First-principles data

With one-shot HSE06 on r2SCAN+rVV10 orbitals and geometries, we obtain for an isolated slab with 6 metal-atom layers built from bulk P21/c HfO₂ in the (1̄11) orientation (bare, doped with 1 La for Hf and 1 F for O per 44 Å² cell, dopants in the outermost cation layer) (remark: not checked against measurements) a solution energy (taking up hexagonal La2O3 and HF and giving off monoclinic HfO2 and H2O) of -2.390 eV per La.

Calculations on a free-standing (100) slab of polar orthorhombic (Pca21) Hf₀.₅Zr₀.₅O₂ with 6 cation layers (polar axis c, Hf and Zr in alternate planes, 1×2 cell, bare, doped with 2 La for Hf and 1 O vacancy per 51 Å² cell, dopants in the middle layers) with one-shot HSE06 on r2SCAN+rVV10 orbitals and geometries (remark: not checked against measurements; the doped film is only metastable) yield a solution energy (taking up hexagonal La2O3 and giving off monoclinic HfO2) of 0.798 eV per La.